Y2Sc4Sn3O2 in I4/mmm / r2SCAN / mean atomic volume 21 A^3/atom